Simulation summary

Task: estimate the r2SCAN+rVV10 result for KVOCl4 (C2, No. 5).
Answer: field gradient Vzz (K) 0.35 ×10²¹ V/m², field gradient's asymmetry (K) 0.07, quadrupole coupling size (K) 0.504 MHz, highest NQR line (K) 0.252 MHz, field gradient Vzz (V) -2.18 ×10²¹ V/m² and field gradient's asymmetry (V) 0.66

Task: estimate the r²SCAN result for RaGdB12 (P4/mmm, No. 123).
Answer: field gradient Vzz (Ra) -1.38 ×10²¹ V/m², field gradient's asymmetry (Ra) 0.12, field gradient Vzz (Gd) -0.64 ×10²¹ V/m², field gradient's asymmetry (Gd) 0.88, quadrupole coupling size (Gd) 19.5 MHz and highest NQR line (Gd) 10.9 MHz

Task: estimate the r²SCAN result for Ba4AgSn3O12 (Im-3m).
Answer: field gradient Vzz (Ag) 11.7 ×10²¹ V/m², field gradient's asymmetry (Ag) 0.00, field gradient Vzz (Ba) -1.52 ×10²¹ V/m², field gradient's asymmetry (Ba) 0.23, quadrupole coupling size (Ba) 8.68 MHz and highest NQR line (Ba) 4.38 MHz

Q: What does r2SCAN+rVV10 give for Rb3Pu2HfS6 (C2/m, No. 12)?
A: The field gradient Vzz (Hf) is -1.20 ×10²¹ V/m², the field gradient's asymmetry (Hf) is 0.92, the quadrupole coupling size (Hf) is 97.7 MHz and the highest NQR line (Hf) is 19.0 MHz.

Task: estimate the r²SCAN result for Ta2NbC2 (C2/c).
Answer: field gradient Vzz (Nb) -3.84 ×10²¹ V/m², field gradient's asymmetry (Nb) 0.37, quadrupole coupling size (Nb) 29.7 MHz, highest NQR line (Nb) 4.89 MHz, field gradient Vzz (C) 0.37 ×10²¹ V/m² and field gradient's asymmetry (C) 0.87

Q: What does r²SCAN give for Zr2CP (P6_3/mmc, No. 194)?
A: The field gradient Vzz (P) is -0.78 ×10²¹ V/m² and the field gradient's asymmetry (P) is 0.00.

Q: What does r2SCAN+U give for ScCrAsO6 (P4_2nm, No. 102)?
A: The field gradient Vzz (Sc) is 2.38 ×10²¹ V/m², the field gradient's asymmetry (Sc) is 0.52, the quadrupole coupling size (Sc) is 12.6 MHz, the highest NQR line (Sc) is 2.63 MHz, the field gradient Vzz (Cr) is -9.01 ×10²¹ V/m² and the field gradient's asymmetry (Cr) is 0.16.

Q: What does r2SCAN+rVV10 give for RbNaIrCl6 (P312)?
A: The field gradient Vzz (Rb) is -2.85 ×10²¹ V/m², the field gradient's asymmetry (Rb) is 0.00, the quadrupole coupling size (Rb) is 9.21 MHz, the highest NQR line (Rb) is 4.61 MHz, the field gradient Vzz (Na) is 0.49 ×10²¹ V/m² and the field gradient's asymmetry (Na) is 0.01.